First-principles data

formula & space group & functional & isochoric specific heat at 298 K [J/(g K)] \\
\hline
rhombohedral barium titanate & - & DFT (r2SCAN) & 0.429 \\
diselenium pentoxide (Se2O5) & P21/c, No. 14 & r²SCAN+rVV10 & 0.544 \\
In2Te2Se & Cc, No. 9 & r²SCAN+rVV10 & 0.214 \\
GaCr(BO3)2 & R-3, No. 148 & r²SCAN+U & 0.619 \\